{"formula": "(100)-oriented tetragonal HfGeO4 surface", "sg": "P4/nbm", "case": "5.1 Å thick film", "xc": "TASK", "ionization potential [eV]": 7.65}
{"formula": "(001)-oriented tetragonal TiSiO4 surface", "sg": "P-42_1m", "case": "5.7 Å thick film", "xc": "DFT (PBEsol)", "ionization potential [eV]": 7.54}
{"formula": "(001)-oriented monoclinic Ca2SiO4 surface", "sg": "C2/c", "case": "8.9 Å thick film", "xc": "HISS", "ionization potential [eV]": 8.21}
{"formula": "(010)-oriented orthorhombic Ca2GeS4 surface", "sg": "Fddd", "case": "12.1 Å thick film", "xc": "DFT (PBEsol)", "ionization potential [eV]": 6.08}
{"formula": "MgHgI2", "case": "(11-20) film, about 8 Å thick (on the ordered crystal's own axes), with Br for the outermost I", "xc": "HSE06+D3(BJ)", "ionization potential [eV]": 5.38}
{"formula": "(11-20)-oriented trigonal ordered MgSe0.5Te0.5 surface", "sg": "P3m1", "case": "13.2 Å thick film", "xc": "hybrid DFT (HSE06)", "ionization potential [eV]": 6.36}
{"formula": "(100)-oriented CaGeO3 perovskite surface", "sg": "Pnma", "case": "8.0 Å thick film", "xc": "DFT (r2SCAN)", "ionization potential [eV]": 6.53}
{"formula": "(100)-oriented tetragonal ordered GaP0.2As0.8 surface", "sg": "I-4m2", "case": "6.0 Å thick film", "xc": "r²SCAN+D3(BJ)", "ionization potential [eV]": 5.27}
{"formula": "(100)-oriented tetragonal Rb4OBr2 surface", "sg": "I4/mmm", "case": "5.4 Å thick film", "xc": "PBEsol+D3", "ionization potential [eV]": 2.00}
{"formula": "(100)-oriented tetragonal RbLiSe surface", "sg": "P4/nmm", "case": "20.5 Å thick film", "xc": "DFT (PBEsol)", "ionization potential [eV]": 3.98}
{"formula": "monoclinic NaAlP2Se6", "sg": "C2", "case": "atomically thin sheet, 1L", "xc": "HSE12", "ionization potential [eV]": 7.00}
{"formula": "(010)-oriented orthorhombic SrSiO3 surface", "sg": "Pna2_1", "case": "11.3 Å thick film", "xc": "optB86b-vdW", "ionization potential [eV]": 5.62}
{"formula": "(100)-oriented tetragonal ordered Rb0.5Li0.5Cl surface", "sg": "P4/nmm", "case": "7.1 Å thick film", "xc": "DFT (r2SCAN)", "ionization potential [eV]": 6.58}
{"formula": "GeGaSbSe", "case": "atomically thin sheet", "xc": "r²SCAN+D3(BJ)-ATM", "remark": "doubtful", "ionization potential [eV]": 5.08}
{"formula": "YAlO3", "sg": "Pmc21", "case": "(110) surface, 11.8 Å film", "xc": "r²SCAN+D3(BJ)-ATM", "ionization potential [eV]": 6.31}
{"formula": "(110)-oriented tetragonal KAuC2 surface", "sg": "P4/mmm", "case": "6.0 Å thick film", "xc": "DFT (r2SCAN)", "ionization potential [eV]": 5.00}
{"formula": "(100)-oriented ScAlO3 perovskite surface", "sg": "Pnma", "case": "5.2 Å thick film", "xc": "r²SCAN+D3(BJ)", "ionization potential [eV]": 6.19}
{"formula": "(110)-oriented B2 KF surface", "case": "9.0 Å thick film", "xc": "WC", "ionization potential [eV]": 5.20, "observed": "KF (Fm-3m): ionisation energy 10.44 eV (photoelectric threshold)"}
{"formula": "In2Ga4Te3S3", "case": "sheet", "xc": "DFT (r2SCAN)", "remark": "doubtful", "ionization potential [eV]": 5.80}
{"formula": "Rb2ZrCl4Br2", "sg": "I4/m", "case": "(101) surface, 11.9 Å film", "xc": "GAM", "ionization potential [eV]": 6.59}
{"formula": "CsK2At3", "sg": "P-3m1", "case": "(10-10) surface, 13.5 Å film", "xc": "r²SCAN+rVV10", "ionization potential [eV]": 4.53}
{"formula": "Ga3N2P", "sg": "Cmc21", "case": "(010) surface, 8.8 Å film", "xc": "DFT (PBEsol)", "ionization potential [eV]": 5.50}
{"formula": "(100)-oriented orthorhombic GaAl2As3 surface", "sg": "Cmc2_1", "case": "12.0 Å thick film", "xc": "HSEsol", "ionization potential [eV]": 5.75}
{"formula": "MgTl2SiSe4", "sg": "I-42m", "case": "(100) surface, 7.9 Å film", "xc": "DFT (r2SCAN)", "ionization potential [eV]": 6.07}
{"formula": "In3SeF7", "case": "atomically thin sheet", "xc": "hybrid DFT (HSE06)", "remark": "doubtful", "ionization potential [eV]": 8.32}
{"formula": "InAlSe3", "case": "atomically thin sheet", "xc": "DFT (r2SCAN)", "remark": "doubtful", "ionization potential [eV]": 6.55}
{"formula": "(100)-oriented orthorhombic ordered Cd0.8Hg0.2S0.2Se0.8 surface", "sg": "Imm2", "case": "4.3 Å thick film", "xc": "HISS", "ionization potential [eV]": 6.53}
{"formula": "(010)-oriented monoclinic CdPbAsP surface", "sg": "Cc", "case": "4.3 Å thick film", "xc": "WC", "ionization potential [eV]": 5.16}
{"formula": "(110)-oriented tetragonal Al2GeTe surface", "sg": "I-42d", "case": "14.8 Å thick film", "xc": "DFT (r2SCAN)", "ionization potential [eV]": 5.04}
{"formula": "(001)-oriented baryte-type CsMnO4 surface", "case": "4.0 Å thick film", "xc": "HISS+SOC", "ionization potential [eV]": 8.91}
{"formula": "trigonal HfSn2Se6", "sg": "P-31m", "case": "atomically thin sheet, thickness of 3 layers", "xc": "HSE12s", "ionization potential [eV]": 6.78}
{"formula": "(100)-oriented monoclinic Mg2Sn2GeO8 surface", "sg": "C2/m", "case": "15.0 Å thick film", "xc": "HISS", "ionization potential [eV]": 7.99}